Simulation summary

When a (110)-oriented surface of GaZnSc2 (space group Fm-3m) (7.0 Å film) is calculated with GGA-PBEsol, the calculated electronic band gap is 0.00 eV. We ran GGA-PBEsol on substitutional Cr on the Mn site in Fe3Mn (space group P4/mmm) (25% Cr) (remark: doubtful) and found that its length of lattice vector a is 2.775 angstrom, its unit-cell edge length c is 5.621 angstrom, its mean distance between the dopant and its 8 nearest neighbours is 2.414 angstrom and its lattice volume change on a per-atom basis is 0.622 %. We ran r²SCAN on substitutional Fe on the Mo site (site 2 of 4) in Mo7V (space group P4/mmm) (1 in 28) and found that its substitution energy is 0.81 eV. When a (100)-oriented surface of Ag2BaBSe4 (space group I-42m) (13.6 Å film) is calculated with HISS, the vacuum work function is 5.70 eV. We ran r2SCAN+rVV10 on a (10-10)-oriented surface of LaNa3Cl6 (space group R-3) (8.1 Å film) and found that its electron affinity is 3.03 eV. We ran HSE12s on the (100) surface of RhPt2B (space group Pmmn) (8.3 Å film) (remark: doubtful: it includes the strain energy of another functional's geometry) and found that its surface formation energy is 2.01 J/m^2. We ran MS-PBEl on ordered YTe0.5S0.5 (space group R3m) (remark: doubtful: it includes the strain energy of another functional's geometry) and found that its heat of formation is -1.74 eV atom⁻¹. We ran GGA-PBEsol on Au2C3S3 (space group P-1) and found that its volume is 17.4 Å³/atom.